Simulation summary

| compound | space group | system | method | remark | formation enthalpy [eV atom⁻¹] |
|---|---|---|---|---|---|
| Cu2GeS2Se | Imm2, No. 44 | - | GAM | doubtful: it includes the strain energy of another functional's geometry | -0.19 |
| K4Pd2H6BrCl | Imm2 | - | PET-OMat-S (machine-learned potential) | - | -0.62 |
| Pd3IrGe2Si2 | Pm, No. 6 | - | PET-OMAD-S (machine-learned potential) | - | -0.57 |
| AgAuLa2Mg4 | Amm2, No. 38 | - | r²SCAN | - | -0.39 |
| PtSn2TaSe8 | Pm, No. 6 | 2D sheet, 1-layer-thick film | SOGGA | doubtful: it includes the strain energy of another functional's geometry | -0.41 |
| Al4TeSeS2 | Cm, No. 8 | - | r2SCAN+D3(BJ) | - | -0.78 |
| Ta2HfGe2 | P4/mbm, No. 127 | - | r2SCAN+SOC | doubtful: it includes the strain energy of another functional's geometry | -0.47 |
| In2Au2Ni3 | R-3m, No. 166 | - | r²SCAN | - | -0.05 |
| NiPdLa2Sb2 | P-6m2, No. 187 | - | PBEsol | - | -1.00 |
| ZrY5Sb6 | C2/m, No. 12 | - | r2SCAN+SOC | doubtful: it includes the strain energy of another functional's geometry | -1.30 |
| CuRh5 | P4/mmm, No. 123 | - | LDA | doubtful: it includes the strain energy of another functional's geometry | 0.06 |
| GeS | P6_3mc, No. 186 | 2D sheet, 1-layer-thick film | r2SCAN+rVV10 | - | -0.18 |
| AgAuPdLa | R3m, No. 160 | - | r²SCAN | - | -0.62 |
| AuK5I4 | I4/mmm, No. 139 | - | HSE06 | - | -1.39 |
| Fe4NbTi | P-3m1, No. 164 | - | PBEsol | doubtful | -0.27 |
| La2SeF2Cl2 | R-3m | sheet, 1 layer | rVV10 | - | -3.13 |